With DFT-r2SCAN, we obtain for ordered Mg₀.₅Cd₀.₂₅Zn₀.₂₅Te (space group P4̄m2) (under biaxial strain of +3% in the (110) plane) a lowest q = 0 optical phonon frequency ν_opt (minus sign if imaginary) of 34.30 cm-1, an average electronic part of the relative permittivity of 6.208 and a directionally averaged long-wavelength refractive index of 2.492.
With DFT-PBEsol, we obtain for Ag8 Mn1 (space group I4/mmm) (remark: not the ground state) a lowest q = 0 optical phonon frequency ν_opt (minus sign if imaginary) of 91.48 cm-1.
Calculations on Sr2ZnPbTe4 (space group P2/m) with PET-OMAD-S (machine-learned potential) yield a lowest q = 0 optical phonon frequency ν_opt (minus sign if imaginary) of -33.23 cm-1.
With DFT-r2SCAN, we obtain for P3 Sr1 (space group C2/m) a lowest q = 0 optical phonon frequency ν_opt (minus sign if imaginary) of 78.05 cm-1.
With DFT-r2SCAN, we obtain for Al4 N3 P1 (space group P4̄3m) (at p = 4 GPa) a lowest q = 0 optical phonon frequency ν_opt (minus sign if imaginary) of 254.5 cm-1, a directionally averaged lattice thermal conductivity κL at 300 K of 83.81 W/(m K) and a directionally averaged lattice thermal conductivity at 300 K without isotope scattering of 83.83 W/(m K).
Calculations on ordered In₀.₂₅Ga₀.₅Al₀.₂₅As (space group P4̄2m) with MACE-MPA-0 (machine-learned potential) yield a lowest q = 0 optical phonon frequency ν_opt (minus sign if imaginary) of 62.61 cm-1.
With SevenNet-0 (machine-learned potential), we obtain for In1 Nb6 Ti1 (space group Pm3̄) a lowest q = 0 optical phonon frequency ν_opt (minus sign if imaginary) of 103.5 cm-1.
Calculations on Ag2 Au3 In1 (space group P6̄m2) (shear strain of +2.25% between the [112̄0] and [0001] directions) with PET-OMAD-S (machine-learned potential) yield a lowest q = 0 optical phonon frequency ν_opt (minus sign if imaginary) of 33.76 cm-1.
With DFT-PBEsol, we obtain for K3RbGe2As4 (space group Cm) (+1% uniaxial strain along [100]) a lowest q = 0 optical phonon frequency ν_opt (minus sign if imaginary) of 56.65 cm-1.
Calculations on Cu2 Sc3 Zn1 (space group P4/mmm) with MACE-MPA-0 (machine-learned potential) yield a lowest q = 0 optical phonon frequency ν_opt (minus sign if imaginary) of 90.17 cm-1.
Calculations on Co1 Hf1 Zn1 (space group Cmcm) (+1.5% axial strain in the [100] direction) with DFT-r2SCAN yield a lowest q = 0 optical phonon frequency ν_opt (minus sign if imaginary) of 118.4 cm-1.
With DFT-PBEsol, we obtain for Nb2 Rh3 Ta1 (space group P4/mmm) a lowest q = 0 optical phonon frequency ν_opt (minus sign if imaginary) of 80.44 cm-1, a phonon contribution to the basal-plane electrical resistivity at 300 K of 15.62 μΩ·cm, a phonon-induced electrical resistivity in the c direction at 300 K of 16.09 μΩ·cm, an electron-phonon coupling constant λ of 0.778 and a conduction-electron mean free path at 300 K of 5.045 nm.